First-principles data

Q: What does r2SCAN on r2SCAN+rVV10 geometries give for intact adsorbed HfI4 on amorphous SiO2 with 4.1 OH groups/nm² (coverage 0.69 per nm²) (remark: one small patch, and a learned potential made the glass; the surface is metastable, as it has a lower form)?
A: The ΔVL on adsorption with respect to the adsorbate-free substrate is 0.73 eV.